HSE06 run on Bi1 Cs3 in Fm-3m, #225, on the lattice of Rb3Bi finished: theoretical lowest direct bandgap = 1.657 eV
LDA run on Al1 O4 V2 in Fd-3m, #227, +4.5% shear strain between [110] and [001] finished: mean distance to the closest neighbouring atom = 1.815 Å, shortest V–neighbor distance in the first coordination shell = 2.007 Å, distance from V to its farthest first-shell neighbor = 2.022 Å
SevenNet-0 (machine-learned potential) run on Al1 N3 Sc2 in P-3m1, #164 finished: C44 = 104.4 GPa
PBEsol run on Hf1 Mo1 S4, nanosheet, +2.25% biaxial strain in its plane finished: ΔE vs. the undeformed cell = 12.85 meV per atom, average in-plane stress σ2D (+ tensile, − compressive) = 2.893 N/m